Simulation summary

1. C$_{26}$H$_{22}$Cu$_3$N$_8$O$_{10}$ (#2): r2SCAN+rVV10 mean net atomic charge of Cu from Bader analysis 0.97 e, mean net atomic charge of C from Bader analysis 0.59 e, mean net atomic charge of O from Bader analysis -1.24 e, mean net atomic charge of N from Bader analysis -1.31 e, mean net atomic charge of H from Bader analysis 0.21 e
2. SrCa$_2$Mg$_2$In$_2$ (#166): r2SCAN principal component of the electric field gradient at the strontium site -1.35 ×10²¹ V/m², EFG asymmetry parameter η at the Sr site 0.00, magnitude of the Sr quadrupole coupling constant 9.96 MHz, maximum strontium nuclear quadrupole resonance (NQR) frequency 1.66 MHz, principal component of the electric field gradient at the calcium site -0.17 ×10²¹ V/m², EFG asymmetry parameter η at the Ca site 0.00